Simulation summary

Q: What does r²SCAN+D3(BJ) give for In2Ga2Te3O3 (space group Cm)?
A: The mean distance between the O site and its first-shell neighbors is 1.944 Å.